| crystal | symmetry | theory | result | expt. |
|---|---|---|---|---|
| Zn2Sr4Sb2S3 | No. 164 | r²SCAN+rVV10 | ρ_calc 4.58 g/cm3; cohesive energy per atom 3.97 eV atom⁻¹ | - |
| Ni23Y6 | No. 160 | r²SCAN | ρ_calc 7.76 g/cm3; energy relative to the most stable decomposition products 35 meV per atom; electronic DOS g(E_F) 0.75 per eV per atom | - |
| TeSe2 | Pbca | r²SCAN+rVV10 | ρ_calc 5.08 g/cm3; energy relative to the most stable decomposition products 108 meV per atom; cohesive energy per atom 2.54 eV atom⁻¹ | - |
| Nb2SnPbS4 | No. 164 | r²SCAN+rVV10 | ρ_calc 6.24 g/cm3; energy relative to the most stable decomposition products 0 meV per atom; cohesive energy per atom 5.09 eV atom⁻¹; electronic DOS g(E_F) 0.27 per eV per atom | - |
| CuAgSb2Se4 | No. 11 | r²SCAN+D4 | ρ_calc 6.04 g/cm3; energy relative to the most stable decomposition products 15 meV per atom | - |
| Th2CsAs2P | No. 186 | r²SCAN+rVV10 | ρ_calc 6.73 g/cm3; energy relative to the most stable decomposition products 20 meV per atom; cohesive energy per atom 5.17 eV atom⁻¹ | - |
| sodium antimonite | No. 15 | r²SCAN | ρ_calc 4.40 g/cm3; energy relative to the most stable decomposition products 21 meV per atom; cohesive energy per atom 3.92 eV atom⁻¹ | - |
| MnMg15Se16 | No. 229 | r²SCAN | ρ_calc 4.26 g/cm3; energy relative to the most stable decomposition products 13 meV per atom | - |
| Pt4Fe5 | No. 12 | r²SCAN | ρ_calc 14.15 g/cm3; energy relative to the most stable decomposition products 101 meV per atom; cohesive energy per atom 5.31 eV atom⁻¹; electronic DOS g(E_F) 0.64 per eV per atom | - |
| Al10Co8Li5Na | No. 99 | r²SCAN | ρ_calc 3.85 g/cm3; energy relative to the most stable decomposition products 44 meV per atom; cohesive energy per atom 3.80 eV atom⁻¹; electronic DOS g(E_F) 0.30 per eV per atom | - |
| strontium thioaluminate | No. 15 | r²SCAN | ρ_calc 2.52 g/cm3; energy relative to the most stable decomposition products 53 meV per atom; cohesive energy per atom 4.61 eV atom⁻¹ | - |
| MgCu14O16 | No. 2 | r²SCAN+U+rVV10 | ρ_calc 6.20 g/cm3; energy relative to the most stable decomposition products 54 meV per atom | - |
| KNa2LaPd6B2 | R-3m | r²SCAN | ρ_calc 5.43 g/cm3; energy relative to the most stable decomposition products 103 meV per atom; cohesive energy per atom 4.01 eV atom⁻¹; electronic DOS g(E_F) 0.28 per eV per atom | - |
| Nb6K2P3S6 | No. 189 | r²SCAN | ρ_calc 4.57 g/cm3; energy relative to the most stable decomposition products 94 meV per atom; cohesive energy per atom 5.25 eV atom⁻¹; electronic DOS g(E_F) 0.17 per eV per atom | - |
| magnesium aluminate spinel | No. 227 | r²SCAN | ρ_calc 3.58 g/cm3; energy relative to the most stable decomposition products -41 meV per atom; cohesive energy per atom 6.15 eV atom⁻¹ | density = 3.6 g/cm³ (spinel, 296 K), cohesive energy = 6.101 eV per atom |
| Dy(IO3)3 | P21/c | r²SCAN | ρ_calc 5.78 g/cm3; energy relative to the most stable decomposition products -73 meV per atom | Dy(IO3)3 (phase not stated): density = 5.86 g/cm³ (calculated X-ray density) |